DFT results

HSE06 ΔSCF on r2SCAN+rVV10 geometries run on pristine monoclinic HfO2(-111), surface Hf atom (bonded to 6 O, and to N of the adsorbate; 1.3 Å below the adsorbate-free surface's top heavy atom) beside reacted trisilylamine (split into SiH3 (on O) and H6NSi2 (on Hf)), 0.76 nm⁻² coverage (remark: its lab check passed, but had no case like this; its calibration, in a metal, may not carry over; other products may be lower; less sure for a transition metal in a compound) finished: Hf 4f7/2 core ionization energy (relative to the vacuum level of the surface with no adsorbate, calibrated using one experimental peak) = 21.29 eV
rev-vdW-DF2 run on an adlayer of SiH on Si/Ti-terminated C54-TiSi2(131) (axes a < b < c), 1.11 nm² cell finished: work function at an adsorbate density of 0.9 nm⁻² = 4.62 eV, average Bader charge per adsorbate at a coverage of 0.9 nm⁻² = -0.31 e, work function at an adsorbate density of 2.7 nm⁻² = 4.59 eV, average Bader charge per adsorbate at a coverage of 2.7 nm⁻² = -0.28 e, work function at an adsorbate density of 5.4 nm⁻² = 4.47 eV, average Bader charge per adsorbate at a coverage of 5.4 nm⁻² = -0.21 e
transition-state theory on r2SCAN+rVV10 run on bare W(110), pentakis(dimethylamido)tantalum adsorbed on a full inhibitor layer of acetylacetone (enol) (bound by Hacac → C5H7O2* + ½ H2; 2.7 per nm²), less one molecule per cell,, 1.48 nm² cell (remark: not checked against measurements; with estimated vibrations) finished: Arrhenius activation energy E_a,des for desorption of the intact molecule, T = 250 °C = 0.99 eV, log10 of the pre-exponential for desorption of the adsorbed molecule without reaction, in s⁻¹, at 250 °C = 19.6, decadic logarithm of the molecular desorption rate constant in s⁻¹ at 150 °C = 7.8, decadic logarithm of the molecular desorption rate constant in s⁻¹ at 250 °C = 10.1, decadic logarithm of the molecular desorption rate constant in s⁻¹ at 350 °C = 11.6
ωB97X-D3(BJ) run on gas-phase protolysis Ni(CH2CHCH2)Cp + N2H4 → Ni(NH2NH)Cp + CH3CHCH2 finished: length of the newly formed Ni–N bond in the first product = 1.85 angstrom, Mayer's bond order for the new nickel-nitrogen bond in the first-listed product = 1.48, net atomic charge of Ni in the first product by Hirshfeld partitioning = 0.10 e, r(H–C) for the bond formed in the second product = 1.10 angstrom, BO_Mayer(H–C) of the new bond in product 2 = 0.96
r2SCAN on HSE06 geometries run on monoclinic IGZO (InGaZnO4) (space group P2/m), W atom occupying an In lattice site next to an In monovacancy, Ga and Zn ordered in rows, charge +1, spin 1/2, on the In site with 6 O at a mean 2.19 Å and the In site with 6 O at a mean 2.19 Å, about C1 symmetry, nucleus: O with 1 Zn at 2.02 Å and 2 In at 2.22 to 2.23 Å, with the most spin (remark: in a test radical the isotropic part was over 25% off the all-electron value) finished: a_iso(¹⁷O) = -95.8 MHz, axial component of the ¹⁷O hyperfine tensor, (A∥ − A_iso)/2 = -118 MHz
r2SCAN ΔSCF run on beta-Si3N4 (space group P63/m), B on Si's site, charge -1, atom: Si with 4 N at 1.72 to 1.76 Å, 2.8 Å from the defect (remark: such values missed their lab check; the frozen core may make Si's shifts 10 to 20% too large) finished: E_B(Si 2p) − E_B(Si 2p, perfect crystal) = -0.68 eV, Si 2p initial-state CLS vs. defect-free bulk = -0.67 eV, final-state term of the Si 2p CLS (referenced to the defect-free bulk) = -0.01 eV
DD-RSH-CAM run on zinc-blende GaP (space group F-43m), Sb on Ga's site finished: nearest-neighbor Sb-P distance (charge state -1) = 2.55 angstrom, off-center displacement of Sb (charge state -1) = 0.82 angstrom
DFT (PBEsol) run on C on O's site in a stack of amorphous SiO2 between TiN(001) electrodes with 1.7 more O per nm², 2.7 Å from the electrode's outer plane at interface 1, at a site bonded to 2 Si + 1 Ti, 8.6×10¹³ per cm² (remark: one site in one model; the defect moves or rebonds away from this site; includes another atom's leaving its site) finished: Bader electron transfer from the defect to the electrode = -0.90, net atomic charge of C from Bader analysis = -2.66 e
RPBE//rev-vdW-DF2 run on the reaction MoO2Br2* → MoO2Br* + Br* on Mo(110) precovered with 10.7 O per nm², 1.12 nm² cell (remark: this method puts whole depositions too far uphill; the layer rearranges into a higher form than its reference, and a lower one may exist; it may split as it lands; the layer has a lower arrangement that the search missed) finished: reaction energy relative to isolated adsorbed species, without coadsorbate interactions = -0.59 eV
ωB97M-V//ωB97X-D3(BJ) run on gas-phase dissociative ionization e⁻ + GeCl(NMe2) → Ge(NMe2)⁺ + Cl + 2 e⁻ (remark: not checked against measurements) finished: thermochemical threshold E_th(0 K) = 10.61 eV
r2SCAN+rVV10 run on SiH3(NMe2) adsorbed on bare NiAl(110), coverage 1.08 per nm², intact (remark: this method missed its lab check) finished: adsorption energy E_ads (negative = exothermic) = -1.97 eV
transition-state theory on PBE0-D3(BJ) run on gas-phase reaction SiMe3Cl + HF → SiMe3F + HCl (remark: not checked against measurements; the barrier from the reactants' complex may be much higher) finished: log10(k_obs/s⁻¹) under pseudo-first-order conditions, 100 Pa co-reactant, 200 °C = -8.8, log10(k_obs/s⁻¹) under pseudo-first-order conditions, 100 Pa co-reactant, 300 °C = -6.7, log10(k_obs/s⁻¹) under pseudo-first-order conditions, 100 Pa co-reactant, 400 °C = -5.3
r2SCAN meta-GGA run on amorphous In-Ga-Zn oxide (In:Ga:Zn = 2:1:1), O atom (bonded to 3 In and 1 Zn; to 3 In without the defect; 3.74 Å from the defect) at an O vacancy holding two H (charge 0; as two H on metals; the missing O was bonded to 1 In, 1 Ga and 2 Zn; nearest metals In at 1.9 Å, Ga at 2.0 Å, Zn at 2.1 Å, Zn at 2.2 Å and Zn at 3.6 Å) (remark: not checked against measurements; a learned potential made the glass; with the core hole its sign may differ) finished: initial-state O 1s core-level binding energy shift relative to the O average in the defect-free film = -0.26 eV, initial-state contribution to the O 1s binding energy shift, referenced to the same atom with no defect present = 0.07 eV
G0W0 from r2SCAN + r2SCAN relaxation energies run on orthorhombic ordered Hf0.5Zr0.5O2 (space group Cmmm), interstitial As atom (remark: a lower state may be missing; the guest may have taken a host atom's site; an unsure finite-size correction; the host's gap may be too narrow; not converged with the cell's size; not checked against measurements) finished: transition level (+5/+3) above E_v = 2.15 eV
DFT-LDA run on perovskite compound SrTiO3, biaxially strained (110) film, ε = -1%, space group C2/m, pseudo-cubic frame with a ≤ b (remark: not checked against measurements; functionals disagree on whether it's polar; omits the quantum motion that keeps real SrTiO3 non-polar) finished: ionic polarisation using formal charges = 0.0 μC/cm²
transition-state theory on r2SCAN+rVV10 run on a-SiO2 (4.1 OH/nm²), reaction Ru(tmm)(CO)3 → Ru(tmm)(CO)2* + CO (Ru(tmm)(CO)3 = tricarbonyl(trimethylenemethane)ruthenium) at a full inhibitor layer of 2,2,6,6-tetramethyl-3,5-heptanedione (enol) (bound by Hthd + OH* → C11H19O2* + H2O; 1.4 per nm²), less one molecule per cell,, 1.45 nm² surface unit cell, gas-phase pressure of 10 Pa (remark: not checked against measurements; from a constrained structure, not a true saddle; one patch of a glass that a learned potential made; the constraint may raise the top; the slab has a lower form; with estimated vibrations) finished: log₁₀ of the Arrhenius prefactor for the surface reaction starting from the adsorbed state, in s⁻¹, at 250 °C = 11.9, log10 k_fwd (k_fwd in s⁻¹, adsorbed reactant) at 250 °C = -9.9
r2SCAN meta-GGA run on N at the Σ9 symmetric tilt grain boundary with [1-10] tilt axis and (114) habit plane in fcc Rh, ground-state interstitial site, Γ = 1/1.23 atoms/nm² (remark: this method missed its lab check) finished: E_seg vs. interstitial solute in bulk Rh (E_seg < 0: segregation favored) = -1.25 eV
r2SCAN-D4//ωB97X-D3(BJ) run on gaseous HfCp2H, name: bis(cyclopentadienyl)hydridohafnium (remark: not checked against measurements; a ground state's spin is unsure; more diffuse functions might bind the anion more) finished: EA_adiab = 0.32 eV, first VDE of the corresponding monoanion = 0.36 eV
ωB97X-D3(BJ) run on the transition state of the gas-phase reaction Hf(MeCp)2(CH3)2 + SiH3NHSiH3 → Hf(N(SiH3)2)(MeCp)2(CH3) + CH4, singlet path; second reactant: a molecular model of an imide bridge; surface modeled: silicon nitride finished: length of the developing hydrogen–carbon bond = 1.45 angstrom, Mayer bond order of the forming H-C bond = 0.45
r2SCAN meta-GGA run on diamond cubic silicon (space group Fd-3m), substitutional Te atom next to an interstitial F atom, lowest-energy configuration for each charge state finished: defect relaxation volume for q = 0 = 20.4 Å^3
RPBE//rev-vdW-DF2 run on Al–H bond cleavage in AlH(N(CH3)3)* to form Al(N(CH3)3)* and H* on Ru(0001) finished: intrinsic activation energy of the surface step, from the adsorbed reactant = 0.09 eV
RPBE//r2SCAN+rVV10 run on clean AlN(10-10) surface after uptake of 4.3 F atoms/nm², reaction 1/2 F2(g) → F(surface), 0.93 nm² supercell (remark: not checked against measurements; a rebuilt layer, which a real surface needn't reach) finished: mean reaction energy between zero coverage and this coverage = -3.88 eV, interval-averaged reaction energy (coverage from 2.2/nm² to the current coverage) = -4.24 eV
ωB97M-V/C-PCM//B3LYP-D4 run on aqueous GeH2(SiH3)-SiH3 + HF2⁻ reaction (Ge–Si cleavage, SiGe cluster model), explicit solvation by 3 extra waters, 1 molar etchant, direct channel, not via an adduct (remark: this method missed its lab check) finished: G_rel of the reactant complex (RC) at 25 °C, with the infinitely separated reactants set to zero = 34.0 kJ/mol, transition-state free energy relative to infinitely separated reactants at 25 °C (Ge–F bond forms as Ge–Si bond breaks, with H transfer) = 167.9 kJ/mol, relative free energy of the product complex (PC) at 25 °C, with the sum of the isolated reactants set to zero = 25.2 kJ/mol
r2SCAN+rVV10//rev-vdW-DF2 run on the reaction cyclo[CH(CH3)CH2CH2CH2CH2]* → cyclo[C(CH3)CH2CH2CH2CH2]* + H* on Al/Sc-terminated Al3Sc(111) (remark: not checked against measurements) finished: reaction energy relative to isolated adsorbed species, without coadsorbate interactions = 0.37 eV
HSE06 hybrid DFT run on baddeleyite (zirconia), O monovacancy next to an interstitial H atom, charge -2, spin 1/2, on the O site with 4 Zr at a mean 2.21 Å, about C1 symmetry, nucleus: H with 2 Zr at 1.98 to 2.07 Å and 1 O at 2.27 Å, part of the defect, 3.49 Å from the atom with the most spin finished: ¹H A-tensor principal component of least magnitude = 1.57 MHz, intermediate-magnitude principal value of the ¹H hyperfine tensor = 2.63 MHz, largest-magnitude eigenvalue of A(¹H) = 7.47 MHz
r2SCAN meta-GGA run on amorphous multicomponent oxide with In, Ga and Zn cations in a mole ratio of 2:3:1, O atom (neighbours Ga at 1.85 Å (which has 4 O), In at 2.09 Å (5 O), In at 2.17 Å (5 O); 2.74 Å from the defect) at an O vacancy holding one H (charge -1; as H on metal; the missing O was bonded to 2 In, 1 Ga and 1 Zn; nearest metals In at 1.5 Å, In at 1.8 Å, In at 2.6 Å, In at 2.8 Å and Ga at 3.4 Å) (remark: such values missed their lab check; a learned potential made the glass; metals trap two of the electrons, and in HSE06 such forms are almost never as stable as charge +1) finished: oxygen-17 quadrupolar coupling C_Q = 5.77 MHz, electric field gradient asymmetry parameter = 0.25
HSE06 hybrid DFT run on wurtzite Zn0.67Mg0.33O with Ti on 2.08% of the cation sites and compensating vacancies on 2.08% of the cation sites, stress-free, one quasi-random Zn30Mg16TiO48 cell, single domain (remark: not checked against measurements) finished: stiffness coefficient C11 = 198 GPa, stiffness coefficient C12 = 109 GPa, stiffness coefficient C13 = 91 GPa, stiffness coefficient C33 = 169 GPa, stiffness coefficient C44 = 45 GPa
r2SCAN meta-GGA run on unsaturated Si bond (backing atoms Ge, Ge, O) in the vicinity of the boundary between HfO2/SiO2 and Si0.75Ge0.25(001) constrained to the Si in-plane lattice parameter, 0.4 Å into the Si0.75Ge0.25 from interface 4, the lower (001) face of Si0.75Ge0.25 against SiO2, total charge -1, reaction: Si-H + H in a bond of the channel → bare Si + H2 (remark: one path at one site in one model; the bonds that change differ from those named; an end point may not be fully relaxed; the same calculation in HSE06 missed its lab check) finished: forward activation energy = 1.43 eV
rev-vdW-DF2 run on star-C4 adsorbed on Si-terminated CoSi2(111), star-C4: three bare carbon atoms around a fourth finished: q_Bader(ads) = -2.78 e, work function change upon adsorption at one adsorbate per 1.12 nm² = -0.04 eV, largest harmonic frequency of the adsorbed species = 1149 cm^-1
r2SCAN meta-GGA run on amorphous In-Ga-Zn oxide (In:Ga:Zn = 5:1:3), O atom (bonded to 3 In and 1 Zn; 3.48 Å from the defect) at an O vacancy holding one H (charge +1; as H on metal; the missing O was bonded to 2 In and 1 Zn; nearest metals In at 2.1 Å, In at 2.1 Å, Zn at 2.2 Å, In at 3.2 Å and Zn at 3.2 Å) (remark: not checked against measurements; a learned potential made the glass; without the cell's charged background, about 0.2 eV higher per unit of positive charge; with the core hole its sign may differ) finished: initial-state O 1s core-level binding energy shift relative to the O average in the defect-free film = -0.10 eV, initial-state contribution to the O 1s binding energy shift, referenced to the same atom with no defect present = -0.04 eV
transition-state theory on r2SCAN+rVV10 run on OH/4H-SiC(0001) (one OH on every first-layer Si), tricarbonyl(trimethylenemethane)ruthenium adsorbed, 0.98 nm² surface unit cell, gas-phase pressure of 10 Pa (remark: not checked against measurements; on the hexagonally stacked one of this polytype's two terraces) finished: log10 θ_eq of the intact molecule at 250 °C, neglecting reactions = -9.1
r2SCAN meta-GGA run on orthorhombic disilicon dinitride oxide (Si2ON2) (space group Cmc2_1), vanadium atom occupying a Si lattice site finished: local magnetic moment on the V atom in charge state -2, within its PAW sphere = 2.26 μB